DFT results

At the PET-OMat-S (machine-learned potential) level, CaPRh (space group P-6m2, #187) shows a softest optical mode frequency at q = 0 (negative if unstable) of 146.3 cm⁻¹.
According to optB88-vdW, CdPb2SnTe4 (space group P4mm, #99) has a softest optical mode frequency at q = 0 (negative if unstable) of -48.88 cm⁻¹.
At the r2SCAN level, CuNi2Y3 (space group P4/mmm, #123) shows a softest optical mode frequency at q = 0 (negative if unstable) of 60.80 cm⁻¹.
According to r2SCAN, B2FeMn (space group Amm2, #38) ((001) plane strained biaxially by +4.5%) (remark: doubtful) has a softest optical mode frequency at q = 0 (negative if unstable) of 185.5 cm⁻¹.